DFT results

Q: What does rev-vdW-DF2 give for AlB4N4P in Cm (at 2.5 GPa)?
A: The computed bandgap is 0.52 eV.

Q: What does DFT (PBE) give for Heusler VNi2Sn in Fm-3m, no. 225 (remark: doubtful)?
A: The near-Fermi-level density of states (DOS, window half-width ≈ 0.2 eV) is 1.242 states/eV per atom, the spin polarization around the Fermi energy is 48.42 % and the largest on-site spin moment is 0.692 μB.

Q: What does DFT (PBEsol) give for cubic LiCrF3 in P213, no. 198?
A: The near-Fermi-level density of states (DOS, window half-width ≈ 0.4 eV) is 0.328 states/eV per atom, the spin polarization around the Fermi energy is 100 % and the largest on-site spin moment is 3.177 μB.

Q: What does rev-vdW-DF2 give for trigonal WMoSe3Te in P3m1, no. 156?
A: The ΔH_f is -0.48 eV per atom.

Task: estimate the CHGNet 0.3.0 (machine-learned potential) result for tetragonal BaPd2P2 in P4/mmm, no. 123 (at 0.5 GPa).
Answer: lowest ω_opt(Γ) (< 0 if imaginary) -86.35 cm^-1

Task: estimate the PBEsol+D3(BJ) result for tetragonal KI3 in I4/mmm, no. 139 (remark: doubtful).
Answer: near-Fermi-level density of states (DOS, window half-width ≈ 0.2 eV) 0.503 states/eV per atom

Q: What does DFT (PBEsol) give for tetragonal CdHgSnTe4 in I-4, no. 82?
A: The volume per atom is 33.5 Å^3/atom.

Q: What does r2SCAN meta-GGA give for orthorhombic MgHf2O5 in Cmcm, no. 63 (-1.6% uniaxial strain along [010])?
A: The volume per atom is 13.0 Å^3/atom.

Q: What does optB88-vdW give for tetragonal Sr2TiSnO6 in P4/mcc, no. 124?
A: The ΔH_f is -3.01 eV per atom.

Task: estimate the DFT-LDA result for trigonal CoAg2Al in P3m1, no. 156.
Answer: volume per atom 14.2 Å^3/atom

Task: estimate the HSE06 hybrid DFT result for tetragonal CsSnClI2 in P4/mmm, no. 123 (at 4 GPa).
Answer: computed bandgap 0.00 eV

Task: estimate the DFT-LDA result for VSn2S6 in P-3m1 (+2% biaxial strain in the (0001) plane).
Answer: total magnetic moment per atom 0.12 μB/atom